1. vanadium diphosphide in C2/m: r²SCAN+rVV10, from the Fermi surface ⟨ħω_p⟩ 1.19 eV